DFT results

Ga2La2O2Se3S [Pmc21]; r2SCAN meta-GGA; mass density: 5.954 g/cc; mean distance to the closest neighbouring atom: 2.200 Å; lattice parameter a: 5.650 Å; lattice parameter b: 6.000 Å; c: 11.82 Å; mean S NN distance: 2.251 Å
TlPdMg4 [I422]; r2SCAN meta-GGA; lowest optical-branch frequency at the BZ center (negative for an imaginary mode): 70.41 cm^-1